DFT results

compound & space group & functional & lattice constant a [Å] & lattice constant c [Å] \\
\hline
Sr6RhPt & P-31c, no. 163 & r2SCAN meta-GGA & 7.366 & 14.19 \\